Calculated properties

## ordered AlP₀.₂As₀.₈ (space group R-3m), +3.6% uniaxial strain along [0001]
HSE results
density of states N(E) averaged over approximately EF ± 0.2 eV: 0.262 states/eV per atom

## intermetallic Fe₄NiGa₂ (space group R-3m), -1.5% biaxial strain in the (0001) plane
r²SCAN results
density of states N(E) averaged over approximately EF ± 0.2 eV: 0.464 states/eV per atom
spin polarization P close to the Fermi level: -19.38 %
maximum site-projected spin moment: 2.587 μ_B
energy relative to the unstrained structure: 6.686 meV per atom
mean in-plane stress (negative in compression): -5.754 GPa

## Ti2Ni4ZnAl (space group P-3m1), on the lattice of Hf2Ni4ZnAl
r²SCAN results
density of states N(E) averaged over approximately EF ± 0.2 eV: 0.787 states/eV per atom
shear modulus (VRH average): 39.11 GPa
polycrystalline Young's modulus (Hill): 105.3 GPa
elastic modulus C11: 185.4 GPa
elastic modulus C12: 100.1 GPa
elastic modulus C13: 74.02 GPa

## intermetallic Co₅Ni (space group Cmmm), +1.6% uniaxial strain along [100], other dimensions held
r²SCAN results
density of states N(E) averaged over approximately EF ± 0.2 eV: 0.841 states/eV per atom
spin polarization P close to the Fermi level: -69.50 %
maximum site-projected spin moment: 1.989 μ_B
energy relative to the unstrained structure: 2.420 meV per atom
longitudinal stress in uniaxial tension (+) or compression (−): 4.425 GPa

## Zr2TiCN2 (space group P3m1)
GGA-PBEsol results
density of states N(E) averaged over approximately EF ± 0.2 eV: 0.322 states/eV per atom

## Sc4ZrN5 (space group I4/m), -0.5% biaxial strain in the (100) plane
r²SCAN+SOC results
density of states N(E) averaged over approximately EF ± 0.2 eV: 0.141 states/eV per atom

## ZrTa3Pt2Ge4 (space group Cm), -1% uniaxial strain along [001]
HSE12+SOC results
density of states N(E) averaged over approximately EF ± 0.2 eV: 0.270 states/eV per atom

## ordered Hf₀.₅Zr₀.₅Si (space group P4/mmm)
LDA results
density of states N(E) averaged over approximately EF ± 0.2 eV: 0.251 states/eV per atom
⟨vF⟩: 3.793 10⁵ m/s

## FeGeAl (space group I4mm)
GGA-PBEsol results
density of states N(E) averaged over approximately EF ± 0.2 eV: 0.272 states/eV per atom
⟨vF⟩: 4.256 10⁵ m/s
spin polarization P close to the Fermi level: 58.08 %
maximum site-projected spin moment: 1.108 μ_B

## intermetallic HfTa₄W₅ (space group P4/mmm), +2.4% shear strain between [100] and [001]
GGA-PBEsol results
density of states N(E) averaged over approximately EF ± 0.2 eV: 0.866 states/eV per atom
energy relative to the unstrained structure: 2.813 meV per atom
shear stress τ: 2.076 GPa

## tantalum molybdenum carbide (Ta₄Mo₂C₃) (space group P3m1)
r²SCAN results
remark: doubtful: the average over energy may be far from the value at the Fermi level itself, and can even change the other way
density of states N(E) averaged over approximately EF ± 0.2 eV: 0.329 states/eV per atom

## intermetallic Rh₄CuZnGa₂ (space group P4/mmm)
r²SCAN results
density of states N(E) averaged over approximately EF ± 0.2 eV: 0.547 states/eV per atom